magnesium zinc oxide (MgZnO2) (space group No. 8), +0.75% isotropic strain within the (001) plane
functional: LDA
volume per atom: 11.6 A^3/atom

Cr2Se2Te (space group R3m)
functional: vdW-DF2
remark: doubtful: it includes the strain energy of another functional's geometry
formation energy: -0.35 eV/atom